First-principles data

## alpha-Al2O3 [#167], substitutional Na on the Al site (Na_Al), charge -1, spin 1/2, about C1 symmetry, nucleus: Al with 6 O at 1.84 to 2.01 Å, 1.87 Å from the atom with the most spin
HSE06 results
²⁷Al nuclear quadrupole coupling constant (NQCC): -2.09 MHz
η_EFG: 0.49
site spin magnetisation (Voronoi-cell integration): -0.004 electrons
local s-channel spin population (PAW-sphere projection): -0.002 electrons
p-projected spin magnetization within the atom's PAW sphere: -0.004 electrons
d contribution to the site's PAW-sphere spin magnetisation: -0.001 electrons

## AlN, substitutional Cd on the Al site (Cd_Al), charge +1, spin 1, about C1 symmetry, nucleus: Al with 4 N at 1.87 to 1.91 Å, 1.91 Å from the atom with the most spin
r2SCAN on HSE06 geometries results
²⁷Al nuclear quadrupole coupling constant (NQCC): 4.75 MHz
site spin magnetisation (Voronoi-cell integration): -0.003 electrons

## GaN, substitutional Be on the Ga site complexed with substitutional Al on the Ga site (Be_Ga–Al_Ga), charge 0, spin 1/2, about Cs symmetry, nucleus: Al with 4 N at 1.88 to 1.90 Å, part of the defect, 1.89 Å from the atom with the most spin
PBEsol on HSE06 geometries results
²⁷Al nuclear quadrupole coupling constant (NQCC): 3.93 MHz
site spin magnetisation (Voronoi-cell integration): 0.001 electrons

## Si2N2O [Cmc21], Al on Si's site next to Al on Si's site, charge -1, spin 1/2, about C1 symmetry, nucleus: Al with 1 O at 1.70 Å and 3 N at 1.81 to 1.87 Å, part of the defect, 1.87 Å from the atom with the most spin
r2SCAN on HSE06 geometries results
²⁷Al nuclear quadrupole coupling constant (NQCC): 6.04 MHz
site spin magnetisation (Voronoi-cell integration): -0.004 electrons

## monoclinic HfO2 [P21/c], Al on Hf's site next to Nb on Hf's site, charge +1, spin 1/2, about C1 symmetry, nucleus: Al with 6 O at 1.84 to 2.09 Å, part of the defect, 2.07 Å from the atom with the most spin
HSE06 results
remark: a lower, rearranged state exists; the sign means little, as η is near 1
²⁷Al nuclear quadrupole coupling constant (NQCC): -6.15 MHz
η_EFG: 0.93

## low quartz (SiO2), substitutional Hf on the Si site complexed with substitutional Al on the Si site (Hf_Si–Al_Si), charge 0, spin 1/2, about C1 symmetry, nucleus: Al with 4 O at 1.68 to 1.79 Å, part of the defect, 1.79 Å from the atom with the most spin
DD-PBE0 on HSE06 geometries results
remark: HSE06, which gave the structure, may spread the hole too far
²⁷Al nuclear quadrupole coupling constant (NQCC): 15.6 MHz
site spin magnetisation (Voronoi-cell integration): -0.013 electrons